DFT results

Cl-decorated V_O near the interface between the (001) face of monoclinic HfO2 and amorphous SiO2, defect depth 0.7 Å from interface 1, host m-HfO2 / DFT-r2SCAN (remark: one site in one model; the defect moves or rebonds away from this site; not checked against measurements) / binding energy of Cl relative to a free Cl atom (positive if bound), charge state +1 before and after binding 3.07 eV / binding energy (positive if bound) relative to a free Cl atom (Fermi level at the VBM of monoclinic HfO2) -0.06 eV / binding energy (positive if bound) relative to a free Cl atom (Fermi level at mid-gap of monoclinic HfO2) 2.23 eV
O vacancy plus Cl close to the interface between amorphous HfO2 and a WSe2 monolayer, 2.0 Å into the a-HfO2 from interface 1 / HISS (remark: one site in one model; not checked against measurements) / binding energy of Cl relative to a free Cl atom (positive if bound), charge state +1 before and after binding 5.34 eV
a Si dangling bond (backed by two Si and one O) with added Cl near the interface of SiO2 on Si0.75Ge0.25(001) strained to Si, 0.8 Å into the Si0.75Ge0.25 from interface 2 / DFT-HSE06 (remark: one site in one model; the site was built around H, so may be tight; a lower structure may be missing; not checked against measurements) / binding energy of Cl relative to a free Cl atom (positive if bound), charge state 0 before and after binding 2.68 eV / binding energy of Cl in the p-type limit (EF at the Si0.75Ge0.25 VBM, free-atom reference, positive if bound) 2.37 eV / Eb vs. free Cl atom (EF = Ev + Eg/2 in Si0.75Ge0.25, > 0 if bound) 2.68 eV / chlorine binding energy referenced to the isolated atom in the n-type limit (Fermi energy at the CBM of Si0.75Ge0.25, positive if favorable) 2.68 eV
Ge dangling bond backed by Si_2Ge, with added Cl, in the interface region of SiO2 on a strain-relaxed Si0.25Ge0.75(001) substrate, 1.4 Å from interface 1 on the Si0.25Ge0.75 side / DFT-HSE06 (remark: one site in one model; the site was built around H, so may be tight; a lower structure may be missing; not checked against measurements) / binding energy of Cl relative to a free Cl atom (positive if bound), charge state 0 before and after binding 2.89 eV / binding energy of Cl in the p-type limit (EF at the Si0.25Ge0.75 VBM, free-atom reference, positive if bound) 2.89 eV / Eb vs. free Cl atom (EF = Ev + Eg/2 in Si0.25Ge0.75, > 0 if bound) 2.89 eV / chlorine binding energy referenced to the isolated atom in the n-type limit (Fermi energy at the CBM of Si0.25Ge0.75, positive if favorable) 2.57 eV
Si dangling bond (backed by one Ge, one O and one Si) with added Cl near the interface of SiO2 on Si0.5Ge0.5(001) strained to Si, 0.7 Å from interface 2 on the Si0.5Ge0.5 side / HISS (remark: one site in one model; the site was built around H, so may be tight; a lower structure may be missing; not checked against measurements) / binding energy of Cl relative to a free Cl atom (positive if bound), charge state 0 before and after binding 2.65 eV / binding energy of Cl in the p-type limit (EF at the Si0.5Ge0.5 VBM, free-atom reference, positive if bound) 2.44 eV / Eb vs. free Cl atom (EF = Ev + Eg/2 in Si0.5Ge0.5, > 0 if bound) 2.65 eV / chlorine binding energy referenced to the isolated atom in the n-type limit (Fermi energy at the CBM of Si0.5Ge0.5, positive if favorable) 2.65 eV
Cl added to a regular As-As bond near the interface of Al2O3 on the As-terminated (001) face of In0.5Ga0.5As, 1.2 Å beneath the top (001) surface of In0.5Ga0.5As, As-terminated, in contact with Al2O3, interface 1 / HISS (remark: one site in one model; the passivant doesn't stay bonded at the defect; includes a wider rearrangement of the stack; not checked against measurements) / binding energy of Cl relative to a free Cl atom (positive if bound), charge state 0 before and after binding 3.02 eV / binding energy of Cl in the p-type limit (EF at the In0.5Ga0.5As VBM, free-atom reference, positive if bound) 2.96 eV / Eb vs. free Cl atom (EF = Ev + Eg/2 in In0.5Ga0.5As, > 0 if bound) 3.17 eV / chlorine binding energy referenced to the isolated atom in the n-type limit (Fermi energy at the CBM of In0.5Ga0.5As, positive if favorable) 3.58 eV
an O vacancy with added Cl near the interface of HfO2 on Si(001), 0.3 Å into the amorphous HfO2 from interface 1, the upper (001) face of Si against HfO2 / DFT-HSE06 (remark: one site in one model; the defect moves or rebonds away from this site; includes a wider rearrangement of the stack; not checked against measurements) / binding energy of Cl relative to a free Cl atom (positive if bound), charge state +1 before and after binding 4.86 eV